tetragonal La4SnPbGe4 (P4/m, #83)
functional: PET-MAD-S 1.6 (machine-learned potential)
formation energy: -0.9 eV per atom

CaNi2Ga2, (100) film, about 8 Å thick
functional: GGA-PBEsol
work function: 3.9 eV

trigonal YZr2N3 (P-3m1, #164), Hf_Zr center, substitution level 1/8
functional: rev-vdW-DF2
density of states within about 0.4 eV of the Fermi level: 0.284 states/eV per atom

La5SnTe4 (I4/m), (100) surface, 10.2 Å film
functional: r²SCAN
mean distance to the nearest neighbour: 3.149 Å
distance between the film's outermost nuclei: 9.513 Å
shortest distance between two atoms: 3.070 Å

tetragonal K2MnCl4Br2 (I4/mmm, #139), Re_Mn center, substitution level 1/4
functional: r2SCAN+rVV10
substitution energy: 1.5 eV

monoclinic BiSb3Te6 (C2, #5), Br_Te center (site 3 of 6), substitution level 1/18
functional: DFT-LDA
remark: doubtful: the cells may differ in a second way, such as a distortion that only some of them made, so their differences needn't come from the stated change
density of states within about 0.4 eV of the Fermi level: 0.540 states/eV per atom

orthorhombic NbWMo2Se8 (Imm2, #44), neutral W_Se center (site 2 of 4), 24-atom supercell
functional: r2SCAN+rVV10
mean outward shift of the defect site's first shell of neighbours: -0.158 Å
largest shift of a host atom: 0.285 Å

Mg4TiPt5 (P4/mmm)
functional: HSE
remark: doubtful: it includes the strain energy of another functional's geometry
formation energy: -1.0 eV per atom

AcFBrI, neutral I_Br center in a sheet, 36-atom supercell
functional: HISS
remark: doubtful
ionization potential: 7.7 eV

rhombohedral Mg4SeTe3 (R3m, #160), Br_Se center, substitution level 1/4
functional: r²SCAN
lattice constant a: 4.515 Å
lattice constant c: 43.81 Å
mean distance from the doped site to its 4 nearest neighbours: 2.860 Å
change in volume per atom: 1.570 %

CaTi2In4 (I4/mmm)
functional: HSE
theoretical band gap: 0.0 eV

Rb2LiLuCl6 (Fm-3m), neutral Lu vacancy, 40-atom cell
functional: AM05
net spin moment of the cell: 0.999 μB
largest spin moment on one atom: 0.181 μB

tetragonal Zn3SSe2 (1 0 0) (I-4m2, #119), 3.9 Å thick
functional: GGA-PBEsol
electron affinity: 3.3 eV

orthorhombic MnTe2 (Cmcm, #63), neutral Te_Mn center, 24-atom supercell
functional: rVV10
density of states within about 0.4 eV of the Fermi level: 0.407 states/eV per atom
spin polarisation near the Fermi level: 6.77 %
net spin moment of the cell: 3.263 μB
largest spin moment on one atom: 3.220 μB

orthorhombic Y4CSe2 (Cmmm, #65)
functional: r²SCAN
lattice constant a: 8.026 Å
lattice constant b: 11.23 Å
lattice constant c: 3.874 Å
density: 4.997 g/cm³
mean distance to the nearest neighbour: 2.601 Å
mean distance from Se to its 6 nearest neighbours: 2.814 Å

cubic Pt3Bi2Se2 (I213, #199)
functional: TM
density of states within about 0.4 eV of the Fermi level: 0.257 states/eV per atom